r2SCAN predicts that In2ZnBa8 (space group C2/m, no. 12) has an elastic constant (C46) of 0.7 GPa.